Computed values

## triclinic H$_3$Se$_2$ in P1
PET-OMAD-S+D3(BJ) (machine-learned potential) results
remark: without LO-TO splitting
highest-frequency Γ mode without LO–TO splitting: 2184 cm^-1

## hexagonal PbPd$_2$ in P6$_3$/mmc
PET-OMat-S (machine-learned potential) results
remark: without LO-TO splitting
highest-frequency Γ mode without LO–TO splitting: 157 cm^-1

## tetragonal Ti$_3$Ca$_4$O$_{10}$ in I4/mmm
SevenNet-0 (machine-learned potential) results
remark: without LO-TO splitting
highest-frequency Γ mode without LO–TO splitting: 760 cm^-1

## BaBiSbO6 in P312
SevenNet-0 (machine-learned potential) results
remark: without LO-TO splitting
highest-frequency Γ mode without LO–TO splitting: 581 cm^-1

## monoclinic SnY$_4$AsS$_2$ in P2/m
PBEsol results
remark: without LO-TO splitting
highest-frequency Γ mode without LO–TO splitting: 275 cm^-1

## rhombohedral Fe$_7$Ti$_6$ in R-3m
MACE-MPA-0 (machine-learned potential) results
remark: without LO-TO splitting
highest-frequency Γ mode without LO–TO splitting: 316 cm^-1

## tetragonal InCd$_6$Sb in I4/mmm
r2SCAN results
remark: without LO-TO splitting
highest-frequency Γ mode without LO–TO splitting: 173 cm^-1

## monoclinic InSc$_2$YN$_4$ in Cm
PET-OMat-S (machine-learned potential) results
remark: without LO-TO splitting
highest-frequency Γ mode without LO–TO splitting: 579 cm^-1